crystal  symmetry  case  theory  result
Zr2IrGe  P21/m, monoclinic  Mössbauer signal from 193Ir nuclei  r2SCAN meta-GGA  Ir quadrupole splitting 1.44 mm/s; Ir-site Vzz 9.18 ×10²¹ V/m²; Ir quadrupolar asymmetry parameter ηQ 0.30
PtAuSn6  C2/m, monoclinic  Mössbauer signal from 197Au nuclei  r2SCAN meta-GGA  Au quadrupole splitting 0.71 mm/s; Au-site Vzz 6.62 ×10²¹ V/m²; Au quadrupolar asymmetry parameter ηQ 0.26
Y2IrPt3Al4  P-4m2, tetragonal  Mössbauer signal from 193Ir nuclei  r2SCAN meta-GGA  Ir quadrupole splitting 1.22 mm/s; Ir-site Vzz 7.91 ×10²¹ V/m²; Ir quadrupolar asymmetry parameter ηQ 0.00
YCu3Au2  P6/mmm, hexagonal  Mössbauer signal from 197Au nuclei  r2SCAN meta-GGA  Au quadrupole splitting -1.50 mm/s; Au-site Vzz -14.2 ×10²¹ V/m²; Au quadrupolar asymmetry parameter ηQ 0.00